{"compound": "DyCoB", "space_group": "P4/nmm", "method": "r2SCAN+rVV10", "remark": "4f levels left out", "theoretical energy gap [eV]": 0.00}
{"compound": "Mg2CdZn2Se5", "space_group": "I-4m2", "method": "r2SCAN+rVV10", "theoretical energy gap [eV]": 1.96}